First-principles data

crystal; method; remark; C-C distance in the transition state (breaking bond) [Å]; magnitude of the transition state's imaginary frequency (rigid slab) [cm-1]; net Bader charge on the adsorbate in the transition state [e]; zero-point correction to the forward barrier [eV]
the reaction cyclo[CCH(O)CHCHCHCH]* → CHCHCHCHCCHO* on Ir(211); rev-vdW-DF2; -; 2.05; 519; -0.62; -0.06
the reaction CCCC* → 2 C2* on Ni-terminated δ-Ni2Si(100) (axes b < a < c); rev-vdW-DF2; -; 2.05; 428; -3.33; -0.05
surface reaction CHCH(O)CHCHC_ads → CCHCHCHO_ads + CH_ads over W(110); rev-vdW-DF2; -; 2.00; 376; -2.64; -0.04
loss of a C atom from CH3C(C)C(C)(CH3)O* to the Ru(0001) surface, leaving CH3C(C)C(CH3)O* + C*; rev-vdW-DF2; -; 2.07; 447; -1.29; -0.06
C2H2(a) → 2 CH(a) step on a tetragonal MoSi2(112) slab with Si termination; rev-vdW-DF2; the surface itself rearranges; 2.24; 154; -2.51; -0.08
CH2CC_ads → CH2C_ads + C_ads on Mo2N(001) (β phase, Mo/N surface termination); rev-vdW-DF2; -; 2.05; 335; -1.47; -0.10
surface reaction CHCHCHCHCH_ads → CHCHCH_ads + C2H2_ads over Cu(111); rev-vdW-DF2; -; 2.19; 220; -1.17; -0.07
the reaction C2H6* → 2 CH3* on Al-terminated Al3Ta(110); rev-vdW-DF2; -; 2.19; 582; -0.47; -0.13
elementary step C2H6* → 2CH3* on NiAl(110) (Al/Ni-terminated); rev-vdW-DF2; the surface itself rearranges; 2.04; 501; -0.15; -0.13
loss of a C atom from CH2C* to the Mo(110) surface, leaving CH2* + C*; rev-vdW-DF2; -; 2.04; 440; -1.46; -0.08
CH3C(C)CH* → CH3CC* + CH* on Al-terminated Al3Ti(110); rev-vdW-DF2; -; 2.31; 73; -3.34; -0.07
decomposition of *CCN to *CN and *C over γ-TiAl(110) with Al termination; rev-vdW-DF2; -; 2.16; 375; -3.93; -0.04